1. LiCeCu2P2 in P-3m1: DFT (LDA) D(E) averaged from about 0.2 eV below to about 0.2 eV above EF 1.385 states/eV per atom, spin polarisation near the Fermi level 77.53 %, maximum local spin moment 0.630 Bohr magnetons
2. NbFeNiGa in I-4m2, neutral Fe_Nb defect, simulation box of 32 atoms: mBEEF spin polarisation near the Fermi level 9.09 %, maximum local spin moment 2.728 Bohr magnetons